According to r2SCAN with semicore states, a Zn atom (bonded to 4 O at 1.91 to 2.08 Å) in a-InGaZnO4 (cooling rate 270 K/ps) (defect-free, quenched sample 6) (remark: such values missed their lab check; a learned potential made the glass; the sign means little, as η is near 1) has a quadrupole coupling C_Q of ⁶⁷Zn of 19.2 MHz.